Simulation summary

With a mean-field microkinetic model on rev-vdW-DF2 (worse than guessing on published processes), we obtain for thermal ALD of Mo on Mo(110) from Mo((CH3)3CN)2(N(CH3)2)2, then NH3, then H2 (doses: 10 Pa for 2 s then 100 Pa for 10 s then 100 Pa for 10 s, with 5 s purges) (remark: this model missed its lab check; the model has no sink for the precursor's carbon, so any that stays limits growth; no growth of Mo, with solid MoC favoured; that may be false, as this functional puts deposition too far uphill) a net Mo loading per cycle at T = 100 °C of 0.00 atoms/nm², a net Mo loading per cycle at T = 200 °C of 0.00 atoms/nm², a net Mo loading per cycle at T = 300 °C of 0.00 atoms/nm² and a net Mo loading per cycle at T = 400 °C of 0.046 atoms/nm².
Calculations on the thermal ALD process for Mo3Si with MoCl4 as the first precursor and SiH3N(CH3)2 as the second reactant on Si-terminated Mo3Si(110) (doses: 10 Pa for 2 s then 100 Pa for 10 s, with 5 s purges) with a mean-field microkinetic model on rev-vdW-DF2 (worse than guessing on published processes) (remark: this model missed its lab check; some by-products' volatility is assumed; saturation is unsure, as dense layers rebuild the surface; self-limited growth, off the film's composition, with solid C favoured; the amount may depend on the film's assumed reach) yield a net Mo loading per cycle at T = 200 °C of 16 atoms/nm², a net Si loading per cycle at T = 200 °C of 31 atoms/nm², a net Mo loading per cycle at T = 300 °C of 23 atoms/nm², a net Si loading per cycle at T = 300 °C of 46 atoms/nm², a net Mo loading per cycle at T = 400 °C of 21 atoms/nm² and a net Si loading per cycle at T = 400 °C of 42 atoms/nm².
Calculations on thermal ALD of MoSi2 on Si-terminated tetragonal MoSi2(112) from MoH2Cp2, then SiCl4, then H2 (doses: 10 Pa for 2 s then 100 Pa for 10 s then 100 Pa for 10 s, with 5 s purges) with a mean-field microkinetic model on r2SCAN+rVV10//rev-vdW-DF2 (worse than guessing on published processes) (remark: this model missed its lab check; growth from the precursor alone may be false; the model has no sink for the precursor's carbon, so any that stays limits growth; no growth of MoSi2; that may be false, as this functional puts deposition too far uphill) yield a net Mo loading per cycle at T = 100 °C of 0.00 atoms/nm², a net Si loading per cycle at T = 100 °C of 0.00 atoms/nm², a net Mo loading per cycle at T = 200 °C of 0.00 atoms/nm² and a net Si loading per cycle at T = 200 °C of 0.00 atoms/nm².